First-principles data

## Cu (Fm-3m), Ni-B pair (Ni on Cu's site and interstitial B), 108-site supercell, 1.84 Å apart, sharing 4 host neighbours, B beside 5 Cu
r2SCAN results
Ni magnetic moment: 0.00 μB
B magnetic moment: 0.00 μB